Simulation summary

| Compound | Functional | Remark | ΔE_seg (reference: most stable solute site in bulk Ru, negative = segregation favored) [eV] |
|---|---|---|---|
| Mo diffusion along the Σ13 (31-40)[0001] symmetric tilt grain boundary in hcp Ru | GGA-PBEsol | the same calculation in r2SCAN missed its lab check | -0.44 |